First-principles data

We ran r2SCAN+rVV10 on C10H10Br4MnN2 (space group C2/c, monoclinic) and found that its modulus of rigidity is 8.6 GPa, its modulus of elasticity is 23.0 GPa, its Poisson's ratio is 0.34, its crystal density is 2.67 g/cc, its B is 21.9 GPa and its universal anisotropic index is 4.3.